Computed values

| Compound | Space group | Case | Theory | Remark | Result |
|---|---|---|---|---|---|
| tetragonal ordered AlSb<sub>0.5</sub>As<sub>0.5</sub> | P-4m2 | Ar at an interstitial site (Ar<sub>i</sub>), chemically ordered alloy | DD-RSH-CAM | the carriers may be the host's own; a charge may not be stable; a lower state may be missing; spin-orbit coupling matters here, and is left out; this method missed its lab check | charge-state transition level (2+/0) referenced to the VBM 0.07 eV; charge-state transition level (2+/0) under the CBM 1.35 eV |
| substitutional defect Co_Zr in an unsupported 1T-ZrS<sub>2</sub> sheet one monolayer thick | - | - | dielectric-dependent range-separated hybrid r2SCAN | such values missed their lab check | charge-state transition level (1-/2-) referenced to the VBM 1.67 eV; charge-state transition level (1-/2-) under the CBM 1.18 eV; position of the -1/-2 defect transition level relative to E<sub>vac</sub> -5.83 eV |